Computed values

Calculations on a polar o-phase (Pca21) Hf<sub>0.5</sub>Zr<sub>0.5</sub>O<sub>2</sub> (101) film with 8 layers of metal ions and vacuum on both sides (spontaneous polarization along c, Hf/Zr/Hf/Zr plane sequence, 3 H<sub>2</sub>O/37 Å² adsorbed on each face, 1 H⁺/37 Å² shifted from the + face to the − face) with r2SCAN+rVV10 (remark: not checked against measurements) yield an interlayer relaxation between cation layers 4 and 5 relative to the bulk (numbered from the positive polar surface) of 0.4 %, an interlayer relaxation between cation layers 5 and 6 relative to the bulk (numbered from the positive polar surface) of -0.5 % and an interlayer relaxation between cation layers 6 and 7 relative to the bulk (numbered from the positive polar surface) of 0.5 %.